DFT results

1. the reaction SiI* + H* → HI* + Si* on Ni/Si-terminated NiSi(111): optB88-vdW//rev-vdW-DF2 (remark: not checked against measurements) reaction energy E_rxn, non-interacting separate adsorbates 1.56 eV
2. decomposition of surface-bound SiHSiH to 2 surface-bound SiH fragments on the Ru(10-15) facet: harmonic transition-state theory on rev-vdW-DF2 (remark: this method missed its lab check on barriers) log10 of the reverse reaction rate per site in s⁻¹ at unit coverages and 300 °C 3.8
3. aqueous [Sc(C2H6O7P2)(H2O)5]⁺, capped trigonal prismatic, singlet, ligand bound by 2 phosphoryl O, protonated at alcohol O and phosphoryl O ×2; ligand, in any protonation state: 1-hydroxyethane-1,1-diphosphonate: B3LYP-D4/C-PCM with no outer waters internuclear distance between the most positively charged H and the O bonded to it 0.974 Å, zero-point vibrational energy (ZPVE) 614.1 kJ/mol, coordination number of Sc 7
4. gas-phase dissociation MoCp(CO) → MoCp + CO: PBE0-D3(BJ)//ωB97X-D3(BJ) (remark: not checked against measurements; a ground state's spin is unsure) energy required to break the bond at T = 0 K 2.35 eV
5. ZnF2 (bulk) [P42/mnm], etch reaction ZnF2(s) + CH4(g) → ZnF(CH3)(g) + HF(g): RPBE//r2SCAN+rVV10 (remark: only r2SCAN+rVV10 has a lab check's verdict) overall reaction energy, normalised to the number of atoms removed 1.84 eV
6. Mg-doped tetragonal (P42/nmc) ZrO2 with Mg on 6.25% of cation sites and compensating vacancies on 3.12% of O sites, film constrained in plane to the (111) net of the polar phase, biaxially strained by -2%, own lowest-energy orientation, alloy modeled by one Zr30Mg2O62 SQS: r2SCAN+rVV10 (remark: not checked against measurements) shortest cell edge in the pseudocubic setting 5.071 Å, middle pseudocubic lattice parameter 5.080 Å, largest of the three pseudocubic cell lengths 5.142 Å
7. alpha-quartz SiO2, substitutional gallium impurity at the silicon site, charge +1, spin 1, about C1 symmetry, nucleus: O with 2 Si at 1.60 to 1.64 Å, 2.48 Å from the atom with the most spin: DD-PBE0 on HSE06 geometries (remark: HSE06, which gave the structure, may spread the hole too far) isotropic hyperfine parameter a for ¹⁷O -9.21 MHz, b(¹⁷O) in A∥ = a + 2b -6.29 MHz, nuclear quadrupole coupling constant of ¹⁷O -5.05 MHz, spin-up minus spin-down electron count in the atom's Voronoi cell 0.065 electrons
8. A15 Ta3Sb, r2SCAN-optimized geometry: HSE06 + Boltzmann transport with a constant relaxation time (remark: the same calculation in r2SCAN missed its lab check on Hall coefficients for a constant mean free path) low-field ordinary Hall constant at 295 K (positive if hole-like) -1.74 ×10⁻¹⁰ m³/C
9. gas-phase dissociative ionization e⁻ + TaCl3(NMe2) → TaCl3 + NMe2⁺ + 2 e⁻: B2GP-PLYP-D3(BJ)//ωB97X-D3(BJ) (remark: not checked against measurements; a ground state's spin is unsure; the ion is taken intact, though it has a lower isomer) thermochemical threshold at 0 K 12.76 eV
10. amorphous AlF3 (a-AlF3), reaction Al* + F* + HCOOH(g) → Al(HCOO)* + HF(g) at a top Al atom (originally bonded to 5 F), 1.39 nm² surface cell: HSE06-D3(BJ)//r2SCAN+rVV10 (remark: not checked against measurements; one site of one small amorphous model) reaction energy of the ligand's uptake -0.47 eV
11. Al at the Rh(111)/TiN(111) coincidence interface with Ti-terminated TiN, 1 solute per 1.00 nm², 16:13 surface unit cell match, twist angle 13.9°, TiN strain -0.4% and -0.4%: GGA-PBEsol (remark: not checked against measurements; an idealized interface, with no sites tried inside the TiN) energy change on moving the solute from a substitutional site in bulk Rh to the most stable segregation site -0.03 eV
12. the reaction CHNH2* → CNH2* + H* on Mo/N-terminated β-Mo2N(001): r2SCAN+rVV10//rev-vdW-DF2 (remark: not checked against measurements) reaction energy E_rxn, non-interacting separate adsorbates -0.51 eV
13. CH3 adsorbed on TiN(111), with a full layer of NH in the places of the next N, coverage 1.08 per nm², reacted: CH4 (with H from the surface, unbound): rev-vdW-DF2 (remark: not checked against measurements; an idealized termination; other products may be lower) reaction energy for chemisorption from the gas, with reaction at the surface (negative = exothermic) -2.02 eV
14. I2* → 2 I* on the Si-terminated (10-12) surface of NbSi2: harmonic transition-state theory on RPBE//rev-vdW-DF2 (remark: the saddle is mainly another motion than the bond's breaking) log10 of the forward rate coefficient in s⁻¹ at 200 °C 10.6, log10 of the forward rate coefficient in s⁻¹ at 300 °C 10.9, log10 of the forward rate coefficient in s⁻¹ at 400 °C 11.1, log10 of the reverse reaction rate per site in s⁻¹ at unit coverages and 300 °C -8.1, log10 of the reactive sticking probability at 300 °C -2.3
15. an isolated pair of neutral As and W atoms, lowest electronic state found: scalar-relativistic r2SCAN E_HOMO at R = 1.4 Å -4.18 eV, E_HOMO at R = 1.5 Å -4.55 eV, E_HOMO at R = 1.6 Å -5.03 eV, E_HOMO at R = 1.8 Å -4.90 eV, E_HOMO at R = 2 Å -5.00 eV, E_HOMO at R = 2.2 Å -5.14 eV
16. amorphous phase of In-Ga-Zn-O with 2:1:1 cation stoichiometry, In atom (bonded to 5 O and 1 H; to 5 O without the defect; 2.28 Å from the defect) at an O vacancy holding two H (charge 0; as two H on metals; the missing O was bonded to 3 In and 1 Zn; nearest metals In at 2.0 Å, In at 2.2 Å, In at 2.3 Å, Zn at 3.1 Å and Ga at 3.6 Å): HSE06 on r2SCAN geometries (remark: such values missed their lab check, which had only other elements; a learned potential made the glass) C_Q(¹¹⁵In) 228 MHz